Formula; System; Functional; Remark; In 3d binding energy relative to the average for indium in the defect-free film [eV]
amorphous InGaZnO4 (cooled at 3 K/ps); "In atom (neighbours O at 2.05, 2.07, 2.13, 2.30, 2.39 and 2.51 Å; nearest metal Zn at 2.94 Å; 2.57 Å from the defect) at an O vacancy (charge +2; the missing O was bonded to 3 In; nearest metals In at 2.3 Å, In at 2.6 Å, In at 2.7 Å, Ga at 2.8 Å and Ga at 3.1 Å)"; HSE06 ΔSCF on r²SCAN geometries; "not checked against measurements; a learned potential made the glass; without the cell's charged background, about 0.2 eV higher per unit of positive charge"; 0.67